First-principles data

HSE06 on r2SCAN geometries predicts that a Ga atom (neighbours O at 1.88, 1.92 and 1.93 Å; nearest metal Ga at 3.06 Å; 1.87 Å from the defect) with the most spin in its sphere at an O vacancy (charge +1; the missing O was bonded to 3 Ga; nearest metals Ga at 1.9 Å, Ga at 2.4 Å, Ga at 3.0 Å, Ga at 3.2 Å and Ga at 3.7 Å) in non-crystalline Ga2O3 (remark: not checked against measurements; a learned potential made the glass; this method's Ga and In couplings were 30 to 70% too small in two measured radicals; the isotropic part lacks core polarization; this form is never the stable one in HSE06) has an a_iso for ⁶⁹Ga of 4000 MHz, a smallest-magnitude principal component of the ⁶⁹Ga HFC tensor of 3919 MHz, a gallium-69 principal hyperfine parameter A of intermediate magnitude of 3921 MHz and a principal value of A(⁶⁹Ga) with the largest magnitude of 4160 MHz.